Li$_{3}$Sn (space group Fm$\bar{3}$m), P = 3 GPa by AM05 (remark: without LO-TO splitting) → highest optical phonon frequency at Γ 425 cm⁻¹